Calculated properties

PBEsol run on TiRh6B3 (space group No. 186) finished: total magnetic moment per atom = 0.00 μ_B/atom
HSE06 run on CsPr2Ag3Te5 (space group Cmcm) (remark: 4f levels left out) finished: calculated VBM–CBM gap = 1.53 eV